First-principles data

- hexagonal La2O3 (P-3m1), interstitial H next to interstitial O, charge 0, spin 1/2, about Cs symmetry, nucleus: La with 7 O at 2.32 to 2.68 Å, 2.32 Å from the atom with the most spin: PBEsol on HSE06 geometries (remark: this charge is never the stable one; the isotropic part lacks core polarization) isotropic hyperfine constant a_iso of ¹³⁹La 152 MHz, lanthanum-139 axial hyperfine parameter b (with A∥ = a + 2b) 22.5 MHz